Calculated properties

With DFT (PBEsol), we obtain for ZrSnO4 (space group Cmmm) an average volume per atom of 12.4 Å^3/atom.